DFT results

When holes in Bi4Te5S (Cm) is calculated with r2SCAN+SOC (remark: The undoped crystal's own electrons and holes change the coefficient by 10 μV/K or more up to 10¹⁹ per cm³ at 300 K, up to 10²⁰ at 600 K and up to 10²⁰ at 900 K, and the second set's often at heavier doping and lower temperature too. Those values, of which some even have their sign reversed, hang on the gap, and on giving electrons and holes the same relaxation time. r2SCAN usually makes a gap too narrow. HSE06 gives these bands a gap of 0.04 eV), the absolute Seebeck coefficient S(T = 900 K) at doping level N = 1e+18 cm⁻³ is -6 μV/K, the absolute Seebeck coefficient S(T = 900 K) at doping level N = 1e+19 cm⁻³ is 9 μV/K, the absolute Seebeck coefficient S(T = 900 K) at doping level N = 1e+20 cm⁻³ is 121 μV/K and the absolute Seebeck coefficient S(T = 900 K) at doping level N = 1e+21 cm⁻³ is 99 μV/K.